Calculations on Sr2Pd3Zn4Ga (P-4m2) with r2SCAN (remark: metallic, and in good metals electrons carry most of the heat) yield a Pugh ratio (K/G) of 4.07, a longitudinal elastic wave velocity (v_l) of 3.79 km/s, a transverse elastic wave velocity v_t of 1.63 km/s, a Debye-averaged speed of sound of 1.84 km/s, a θ_D of 202 K and a minimum lattice contribution to the thermal conductivity of 0.53 W/mK.
With r2SCAN+rVV10, we obtain for triclinic C12H13B2N (P-1, No. 2) an average volume of carbon atoms by Bader partitioning of 10.3 Å3, an average volume of hydrogen atoms by Bader partitioning of 8.2 Å3, an average volume of boron atoms by Bader partitioning of 3.4 Å3 and an average volume of nitrogen atoms by Bader partitioning of 10.6 Å3.
Calculations on hexagonal Mg3PtAl3Ge2 (P-62m, No. 189) with r2SCAN yield a per-atom electron population of the occupied Ge(4p) states of 3.7 and a germanium 4p band centre (filled states only, Fermi level at zero) of -2.93 eV.
With r2SCAN+rVV10, we obtain for triclinic C12H8Cl2N2O5 (P-1, No. 2) an energy above hull (E_hull) of 381 meV/atom, a cohesive energy per atom of 5.02 eV/atom and a ρ_calc of 1.80 g/cm³.